DFT results

In2AlGa3N6 [P1] was studied in MACE-MPA-0 (machine-learned potential), where its bulk elastic modulus equals 148 GPa.

trigonal TiZnTeO6 [P312] was studied in SevenNet-0 (machine-learned potential), where its bulk elastic modulus equals 114 GPa.

Within SevenNet-l3i5 (machine-learned potential), rhombohedral IrCsO2 [R-3m] is found to have a bulk elastic modulus of 116 GPa.

Within PBEsol, monoclinic ordered BaYAgSe0.5S2.5 [Cm] is found to have a bulk elastic modulus of 61 GPa.

orthorhombic ordered Ga0.2In0.8As [Imm2] was studied in PET-OMat-S (machine-learned potential), where its bulk elastic modulus equals 50 GPa.

Within PET-OMAD-S (machine-learned potential), CuHg2AlSeS3 [Cm] is found to have a bulk elastic modulus of 67 GPa.

La2PtSe [P4/mmm] was studied in PBEsol, where its bulk elastic modulus equals 78 GPa.

Sc2TlO4F [C2/m] was studied in r2SCAN, where its bulk elastic modulus equals 155 GPa.